Calculated properties

[HSE06 ΔSCF on r2SCAN geometries] monoclinic zirconia, Sr–Nb complex (Sr_Zr–Nb_Zr), charge -1, atom: Nb with 7 O at 1.84 to 2.26 Å, part of the defect (remark: such values missed their lab check, which had only other elements): Nb 3d core-level binding energy shift relative to substitutional Nb on the Zr site in charge state +1 = -0.55 eV